Calculated properties

HF in the presence of O=C(O)C(F)(F)C(F)(F)F at 1000 Pa and 225 °C | B3LYP-D3(BJ) saddle energies with OrbMol vibrations in Eyring rates (remark: the pressure is the additive's, beside 1,000 Pa of HF) | ratio of additive-assisted to total nitride etch rate 0.88 | log₁₀ of the selectivity S for nitride 4.12
HF assisted by trifluoroacetic acid at T = 260 °C and P = 10000 Pa | B3LYP-D3(BJ) saddle energies with OrbMol vibrations in Eyring rates (remark: the pressure is the additive's, beside 1,000 Pa of HF) | ratio of additive-assisted to total nitride etch rate 0.97 | log10 of the nitride etching rate in nm min⁻¹ -1.24 | log₁₀ of the selectivity S for nitride 4.24